Crystal, Space group, Theory, Result
InScYN3, No. 44, HSE06 hybrid DFT, calculated bandgap 2.27 eV
Mg2CaS3, No. 164, DFT (PBEsol), atomic volume 19.0 Å3/atom